Calculated properties

| Crystal | Space group | Case | Functional | Remark | Substitution energy [eV] |
|---|---|---|---|---|---|
| Ag$_2$HgBr$_2$I$_2$ | C2 | substitutional zinc on the silver site (site 1 of 2), 1 out of 10 | HSE06 hybrid DFT | - | 0.3 |
| Ba$_2$AgZn$_4$Ge$_3$ | P$\bar{4}$m2 | substitutional indium on the silver site, 1 out of 4 | r2SCAN meta-GGA | - | -0.4 |
| AgGaTe$_2$ | I$\bar{4}$2d | substitutional rhenium on the gallium site, 1 out of 8 | r2SCAN meta-GGA | - | 3.3 |
| HfTiIr$_4$Zn$_2$ | P4/mmm | substitutional zirconium on the titanium site, 1 out of 4 | DFT (PBEsol) | - | 0.3 |
| Fe$_4$Co$_2$SnSi | P$\bar{4}$m2 | substitutional ruthenium on the iron site (13-fold site), 1 out of 16 | DFT (PBEsol) | - | 0.1 |
| SO3 | P21/c | H substituting for O (site 1 of 3), 1 in 24 | r²SCAN+D3(BJ) | - | 2.5 |
| Ca$_2$SnGeSe$_4$ | P2/m | substitutional lithium on the germanium site, 1 out of 4 | r2SCAN meta-GGA | - | -2.0 |
| orthorhombic Cu2GeSe3 | Imm2 | Sn substituting for Se (next to 2 Cu and 2 Ge), 1 in 15 | PET-OMAD-S (machine-learned potential) | - | 0.8 |
| RbSnBi | P63mc | Ga substituting for Sn, 1 in 8 | AM05 | doubtful: it includes the strain energy of another functional's geometry | 0.5 |
| Na$_2$TlAs | P2$_1$/m | substitutional lithium on the sodium site (next to 4 As, 5 Na and 3 Tl), 1 out of 24 | AM05 | doubtful: it includes the strain energy of another functional's geometry | -0.2 |
| stannite Ag$_2$ZnSnS$_4$ | - | substitutional mercury on the silver site, 1 out of 8 | rMS-RPBEl | doubtful: it includes the strain energy of another functional's geometry | 0.7 |
| MgMoN$_2$ | P6$_3$/mmc | substitutional lutetium on the magnesium site, 1 out of 8 | r²SCAN+D3(BJ) | - | 0.3 |
| Zr$_3$CuAl$_3$Si$_2$ | P31m | substitutional lead on the aluminum site, 1 out of 9 | r2SCAN meta-GGA | - | 2.4 |
| Ru$_6$CoAg | P4/mmm | substitutional palladium on the cobalt site, 1 out of 4 | DFT (PBEsol) | - | 0.4 |
| In$_4$PAs$_3$ | Pm | substitutional silicon on the phosphorus site, 1 out of 4 | rev-vdW-DF2 | doubtful: it includes the strain energy of another functional's geometry | 1.4 |
| RbSe | P31m | substitutional potassium on the rubidium site (site 1 of 2), 1 out of 18 | r2SCAN meta-GGA | - | 0.0 |
| enargite-type Cu$_3$SbS$_4$ | - | substitutional lead on the copper site (site 1 of 2), 1 out of 12 | r²SCAN+rVV10 | doubtful: it includes the strain energy of another functional's geometry | 0.5 |
| Ni5AsTe2 | - | P substituting for As in a sheet, 1 in 4 | PET-OMat-S (machine-learned potential) | - | -0.7 |
| Nb$_3$Ru$_5$B$_2$ | P4/mbm | substitutional phosphorus on the boron site, 1 out of 8 | optPBE-vdW | doubtful: it includes the strain energy of another functional's geometry | 0.8 |
| ZrNb$_3$Al$_2$C$_2$ | P3m1 | substitutional phosphorus on the carbon site (next to 3 Nb and 3 Zr), 1 out of 8 | r2SCAN meta-GGA | - | 1.3 |
| anti-CdI2-type Ti$_2$O | P$\bar{3}$m1 | substitutional sulfur on the oxygen site, 1 out of 9 | r²SCAN+rVV10 | - | 4.0 |
| Sr2CuO2Br | R-3m | I substituting for Br, 1 in 4 | AM05 | doubtful: it includes the strain energy of another functional's geometry | 0.8 |
| In$_5$GaSb$_6$ | Cm | substitutional bismuth on the antimony site (site 4 of 6), 1 out of 18 | PET-OMAD-S+D3(BJ) (machine-learned potential) | - | 0.3 |
| SrMnCr2O8 | P-3 | V substituting for Cr, 1 in 6 | r2SCAN meta-GGA | not the ground state; doubtful | -1.7 |